Computed values

MgCdS₂ [No. 115] by DFT-LDA (remark: doubtful: it includes the strain energy of another functional's geometry) → energy of mixing from CdS and MgS in the F-43m structure -1.226 meV/atom